Computed values

t-HfO$_{2}$:Sc (P42/nmc) with 12.5% Sc on the cation sublattice and 3.12% charge-compensating V_O on the O sublattice, in-plane cell vectors of the polar phase's (001) plane scaled by 0% biaxial strain, own orientation of lowest energy, one special quasi-random Hf$_{28}$Sc$_{4}$O$_{62}$ cell | r²SCAN+rVV10 (remark: the tetragonal cell is distorted, and is tetragonal only on average) | mean Sc charge state from Bader partitioning, positive for electron loss: 2.12 e | mean Hf charge state from Bader partitioning, positive for electron loss: 2.73 e | mean O charge state from Bader partitioning, positive for electron loss: -1.37 e